formula; symmetry; case; theory; remark; lowest principal value of the saddle's elastic dipole less the ground state's orientation average (positive if it expands the crystal) [eV]; middle principal value of the saddle's elastic dipole less the ground state's orientation average (positive if it expands the crystal) [eV]; highest principal value of the saddle's elastic dipole less the ground state's orientation average (positive if it expands the crystal) [eV]
cubic BAs; F-43m; Zn migration by the interstitial mechanism, path: the lowest for long-range travel, charge +2; PBEsol; not checked against measurements; -3.0; 4.8; 4.8
cubic aluminum arsenide; -; diffusion of aluminum-site gallium via aluminum vacancies, path: the lowest for long-range travel, charge -3; r2SCAN; "a rival form or path lies close; not checked against measurements"; -3.3; -1.3; 4.6
CuAu-I ordered InGaAs2; No. 115; Br_i diffusion, an ordered alloy, path: the lowest for long-range travel within one plane, charge -1; r2SCAN; not checked against measurements; -2.8; 1.1; 11.7
c-boron nitride; -; Cr_i diffusion, path: the lowest for long-range travel, charge +2; HSE06; not checked against measurements; -19.5; -2.0; 31.4
fcc nickel; -; diffusion of nickel-site silicon via nickel vacancies, path: the lowest for long-range travel; RPBE; "a rival form or path lies close; this method missed its lab check"; -0.7; 0.2; 6.8
Ta; Im-3m; V migration by the vacancy mechanism, path: the lowest for long-range travel, on Ta's site, paired with a vacancy of Ta; PBEsol; "a rival form or path lies close; this method missed its lab check"; 0.8; 2.9; 2.9
rutile SnO2; P42/mnm; Hf migration by the interstitial mechanism, path: the lowest for long-range travel along one line, charge +4; HSE06; not checked against measurements; -8.1; 5.1; 5.1
rock-salt zirconium nitride; No. 225; diffusion of zirconium-site germanium via zirconium vacancies, path: the lowest for long-range travel; RPBE; "a rival form or path lies close; not checked against measurements"; 3.9; 8.1; 21.8